Calculated properties

When the (10-10) surface of Hf3O in R-3c is calculated with r2SCAN, the E_surf is 2.13 J m⁻².